## Ag2In (space group R3m, rhombohedral)
GGA-PBEsol results
average DOS within approximately ±0.2 eV of the Fermi level: 0.321 states/eV per atom
Drude ħω_p (rms average over x, y and z): 7.944 eV
free-carrier plasma energy in the ab plane: 7.859 eV
ħω_p,c: 8.109 eV
ρ0λ averaged over transport directions: 9.797 10⁻¹⁶ Ω m²
ab-plane ρ × λ: 9.524 10⁻¹⁶ Ω m²

## Ru4NiPt3P4 (space group P-43m, cubic)
BEEF-vdW results
theoretical band-gap energy: 0.00 eV